formula  space group  theory  absorption threshold for vertical transitions at α = 1 μm⁻¹ [eV]  theoretical absorption onset energy minus bandgap [eV]  absorption threshold for vertical transitions at α = 10 μm⁻¹ [eV]  α at 589 nm (direct transitions only) [per μm]  photovoltaic efficiency limit of a 0.5 μm film from direct optical transitions [%]
Al₂GaInO₆  C2/c, #15  r2SCAN shifted to the HSE06 gap  3.61  0.07  5.27  0.00  0.8